DFT results

[r2SCAN+rVV10] tetragonal VWSb [I4/mmm, tetragonal]: sizes of spin moments (with spin-orbit coupling, V) = 0.60 μB